First-principles data

| formula | space group | system | method | remark | surface energy per unit area [J m-2] |
|---|---|---|---|---|---|
| Cs2TeSe2 | Cmc2_1 | (010)-oriented surface | r2SCAN+rVV10 | - | 0.28 |
| HfMnNi4Ga2 | R-3m | (01-15)-oriented surface | r²SCAN | - | 1.87 |
| Cd2PI | I-42d | (110)-oriented surface | r2SCAN+rVV10 | - | 0.44 |
| CdBeS2 | I-42d | (102) surface | r2SCAN+rVV10 | - | 0.67 |
| Bi4WO8Te | Pnc2 | (100) surface | r²SCAN | may be polar | 1.14 |
| PtCu3Be4 | I4/mmm | (001)-oriented surface | r²SCAN | - | 1.83 |
| LuBi3O6 | P2_1/c | (010)-oriented surface | r²SCAN | - | 0.60 |
| KIn3Cl6 | Pmc21 | (120) surface | r2SCAN+rVV10 | perhaps lowered by a distortion | 0.08 |
| NaInSnP2 | R3m | (11-20) surface | r2SCAN+rVV10 | - | 0.95 |
| IrO3 | R-3c | (10-11)-oriented surface | r²SCAN | - | 1.19 |
| LuHfHO3 | R3m | (01-15)-oriented surface | r²SCAN | - | 1.19 |
| ordered ZnSe0.75S0.25 | P-43m | (331)-oriented surface | r²SCAN | - | 0.60 |
| DyGaAl | P6_3/mmc | (10-12)-oriented surface | r²SCAN | - | 1.18 |
| Ru2TiGe | Fm-3m | (311)-oriented surface | r²SCAN | - | 2.85 |
| Ga4As3N | P-43m | (331)-oriented surface | r²SCAN | - | 0.73 |
| La3Ga5O12 | Ia-3d | (211)-oriented surface | r²SCAN | may be polar | 1.46 |
| MnTe2O5 | Pbcn | (111)-oriented surface | r2SCAN+U | - | 0.41 |
| Ba4Si4C3 | P2_1 | (021)-oriented surface | r²SCAN | perhaps lowered by a distortion | 0.53 |
| Co3Ga3O8 | R-3m | (02-21)-oriented surface | r²SCAN | - | 1.52 |
| InAl2Sb3 | Amm2 | (001)-oriented surface | r2SCAN+rVV10 | may be polar | 0.68 |
| ScMg3Al4B16 | P6/mmm | (11-22)-oriented surface | r²SCAN | - | 2.18 |
| Ba4La4AlTi7O21N3 | P1 | (104) surface | r²SCAN | - | 1.22 |
| orthorhombic perovskite CaMnO3 | - | (120)-oriented surface | r2SCAN+U | - | 1.57 |
| CsRbCd2MnTe4 | Ima2 | (211)-oriented surface | r2SCAN+rVV10 | - | 0.39 |
| YZrRu | Pnma | (201)-oriented surface | PBEsol | - | 1.45 |
| Al2CS | P-3m1 | (0001)-oriented surface | r²SCAN | - | 0.03 |
| CsTlZnSiTe4 | Fdd2 | (013)-oriented surface | r²SCAN | perhaps lowered by a distortion | 0.22 |
| CdZnGe2As4 | I-4 | (102) surface | r2SCAN+rVV10 | - | 0.79 |
| RhIrSe3 | R-3 | (2-1-13) surface | r2SCAN+rVV10 | - | 1.23 |
| K3Pb5ThF17 | Pm | (12-1)-oriented surface | r²SCAN | - | 0.37 |
| Ag3CdIn4 | I4/mmm | (213)-oriented surface | r2SCAN+rVV10 | - | 0.68 |
| KBa2V4Si2N11 | P4bm | (001)-oriented surface | r²SCAN | may be polar | 1.47 |